amorphous Si28B6P4O75 (BPSG, 3 B : 2 P : 14 Si), reaction Si-O + H2 → Si-H + H-O of one molecule with one Si-O bond, at one Si–O–B site with a 121° angle, chosen for a low-energy product, scissile bond 1.62 Å, 4 O on the attacked Si, 1 B and 1 Si on the leaving O by rev-vdW-DF2 on r2SCAN+rVV10 geometries (remark: not checked against measurements; the glass is a bond-switching model; other bonds change too; includes a lasting rearrangement of the glass) → reactant complex energy with respect to the isolated molecule and the empty glass 0.00 eV
OH-covered monoclinic HfO2(-111) (2.3 terminal OH nm⁻², 2.3 bridging OH nm⁻²), band of the bend of OH bonded to two Hf (the 2nd highest in wavenumber of 5 such; 2 modes per cell) at the reacting site after the step O-H* + HfI4 → O-HfI3* + HI, computational cell 1.3 nm² in area by PBEsol (remark: not checked against measurements; the product may have lower forms) → absolute IR intensity A per cell (E-field perpendicular to the surface) 34 km/mol
AlAs in F-43m, interstitial Cu at the intrinsic stacking fault on (111), charge +1 by HSE06 on r2SCAN geometries (remark: not checked against measurements) → minimum segregation energy over sites in the planar fault, for the side of the polar fault on which the defect has the lower energy, negative if bound to the fault 0.164 eV, dopant segregation energy at the most favorable site near the fault, taken from the side of the polar fault with the lower dopant energy, negative values meaning segregation is favored -0.006 eV
brookite TiO2(010) (Pbca, free-standing slab, 7 cation layers), pristine surface, indexed using lattice parameters 9.2, 5.4 and 5.1 Å by one-shot HSE06 on r2SCAN+rVV10 orbitals and geometries (remark: this method missed its lab check; the k-mesh can miss a band edge) → ionisation energy I from bulk E_v (mean of top and bottom faces) 8.14 eV